First-principles data

DFT (PBEsol) predicts that the band of the antisymmetric Sn-H stretch of SnH3 bonded to Ge (one mode per cell) at the reacting site after the step SnH4(g) → SnH3* + H* (at neighbouring atoms of two dimers in one row (bare Ge and bare Ge)) on bare silicon (001) surface with a 2×1 reconstruction (cell area 2.4 nm²) (remark: the product may have lower forms) has an average length of the bonds undergoing the stretching vibration of 1.711 Å.
DFT (PBEsol) predicts that the band of the O-H stretch of weakly hydrogen-bonded OH bonded to Si (one mode per cell) at the reacting site before the step O-SiMe3* + GaMe3 → O-GaMe2* + SiMe4 (earlier: SiMe3(NMe2) binds at O-H and loses NMe2 as HNMe2) on SiO2(101) (α-cristobalite, 4.9 single silanols/nm²) (cell area 1.6 nm²) has an average length of the bonds undergoing the stretching vibration of 0.978 Å.
r2SCAN+rVV10 predicts that the band of the symmetric N-H stretch of hydrogen-bonded NH2 bonded to Al (one mode per cell) at the reacting site before the step N-H* + N-Hf(NH2)3* → (N)2Hf(NH2)2* + NH3 (earlier: HfCl4 binds at N-H and loses Cl as HCl, then NH3 replaces the grafted group's Cl with NH2, releasing HCl (three times)) on AlN(10-10) slab with a single H adsorbed on every top-layer N and a single NH2 on every top-layer Al (cell area 0.9 nm²) has an average length of the bonds undergoing the stretching vibration of 1.018 Å, a longitudinal Cartesian force constant between the bonded atoms of 39.0 eV/Å² and a HB length (H...N) of 2.18 Å.
r2SCAN+rVV10 predicts that the band of the Hf-O stretch of OH bonded to two Hf (the lower in wavenumber of 2 such; one mode per cell) at the reacting site after the step O-HfCl3* + H2O → O-HfCl2(OH)* + HCl (earlier: HfCl4 binds at O-H and loses Cl as HCl) on hydroxylated (-111) surface of monoclinic HfO2 with 2.3 terminal OH/nm² and 2.3 bridging OH/nm² (cell area 1.3 nm²) (remark: the product may have lower forms) has an average length of the bonds undergoing the stretching vibration of 2.147 Å and a longitudinal Cartesian force constant between the bonded atoms of 6.5 eV/Å².
r2SCAN+rVV10 gives the band of the C-H stretch of CH bonded to two C and three Mo (the lower in wavenumber of 2 such; one mode per cell) at the reacting site after the step Pt(MeCp)Me3 → Pt(MeCp)Me2* + Me* on bare Mo(110) (1.1 nm² cell) (remark: other bonds also changed, which the equation doesn't show; the product may have lower forms) an average length of the bonds undergoing the stretching vibration of 1.104 Å and a longitudinal Cartesian force constant between the bonded atoms of 27.3 eV/Å².
DFT (PBEsol) predicts that the band of the C-H stretch of CH bonded to two C and Rh (the lower in wavenumber of 2 such; one mode per cell) at the reacting site before the step C5H5* + H* → CpH (earlier: CpH dissociates at a bond to H) on clean Rh(111) (cell area 1.0 nm²) has an average length of the bonds undergoing the stretching vibration of 1.098 Å.
r2SCAN+rVV10 gives the band of the symmetric Mo-C stretch of C bonded to Mo and O (mixed with the skeletal bend at C bonded to Mo and O; one mode per cell) at the reacting site after the step Mo(CO)6 → Mo(CO)5* + CO* on clean Cu(111) (cell area 0.9 nm²) (remark: the product may have lower forms) an average length of the bonds undergoing the stretching vibration of 2.017 Å, a longitudinal Cartesian force constant between the bonded atoms of 8.9 eV/Å² and a weight of the assigned motion in the band of 76 %.
DFT (PBEsol) predicts that the band of the Ge-H stretch of GeH bonded to three Si (one mode per cell) at the reacting site before the step O-H* + HfCl4 → O-HfCl3* + HCl on Si0.5Ge0.5(100) bearing OH at the Si end and H at the Ge end of each dimer, zigzagging along the dimer row (cell area 1.2 nm²) (remark: one random arrangement of the alloy) has an average length of the bonds undergoing the stretching vibration of 1.551 Å.
rev-vdW-DF2 predicts that the band of the antisymmetric N-H stretch of NH2 bonded to two Ir (2 modes per cell) at the reacting site after the step N2H4 → NH2* + NH2* (N2H4 dissociates at its N-N bond) on clean Ir(111) (cell area 1.0 nm²) (remark: the product may have lower forms) has an average length of the bonds undergoing the stretching vibration of 1.026 Å.
r2SCAN+rVV10 predicts that the band of the antisymmetric N-H stretch of weakly hydrogen-bonded NH2 bonded to Si (5 modes per cell) at the reacting site before the step N-MoF5* + NH3 → N-MoF4(NH2)* + HF (earlier: MoF6 binds at N-H and loses F as HF; one surface proton had also moved) on β-Si3N4(0001) with 6.0 NH2 and 6.0 NH per nm² (1.5 nm² cell) has an average length of the bonds undergoing the stretching vibration of 1.010 Å, a longitudinal Cartesian force constant between the bonded atoms of 42.2 eV/Å² and a H-bond distance from H to the acceptor F or N of 2.38 Å.
rev-vdW-DF2 gives the band of the antisymmetric W-F stretch of F bonded to Ru and W (one mode per cell) at the reacting site after the step WF6 → WF5* + F* on Ru(0001), with a quarter layer of O in hcp hollows (2×2) (cell area 1.0 nm²) (remark: the product may have lower forms) an average length of the bonds undergoing the stretching vibration of 1.982 Å.
rev-vdW-DF2 predicts that the band of the C-N stretch of NH bonded to C and Si (mixed with the rock of CH3 bonded to C; Si-N stretch of NH bonded to C and Si; one mode per cell) at the reacting site before the step O-H* + O-SiH2(NHtBu)* → (O)2SiH2* + tBuNH2 (earlier: SiH2(NHtBu)2 binds at O-H and loses NHtBu as tBuNH2) on amorphous InGaZnO4 with 6.9 OH/nm² (cell area 1.2 nm²) (remark: one small patch, and a learned potential made the glass) has an average length of the bonds undergoing the stretching vibration of 1.488 Å.
DFT (PBEsol) predicts that the band of the antisymmetric C-H stretch of CH3 bonded to Si (6 modes per cell) at the reacting site after the step SiMe3(NMe2) → SiMe3* + NMe2* on bare Ge(100), with buckled dimers (p(2×2)) (1.3 nm² cell) (remark: the product may have lower forms) has an average length of the bonds undergoing the stretching vibration of 1.104 Å.
DFT (PBEsol) gives the band of the C-H stretch of CH bonded to two C and two Ta (4 modes per cell) at the reacting site after the step RuCp2 → Ru(C5H5)* + C5H5* on clean Ta(110) (cell area 1.2 nm²) (remark: the product may have lower forms) an average length of the bonds undergoing the stretching vibration of 1.103 Å.
DFT (PBEsol) predicts that the band of the Mo-O stretch of O bonded to Al and Mo (one mode per cell) at the reacting site after the step O-MoCl4* + H2O → O-MoCl3(OH)* + HCl (earlier: MoCl5 binds at O-H and loses Cl as HCl) on hydroxylated α-Al2O3(0001) surface with 15.3 bridging OH groups per nm² (cell area 1.4 nm²) (remark: the product may have lower forms) has an average length of the bonds undergoing the stretching vibration of 1.734 Å.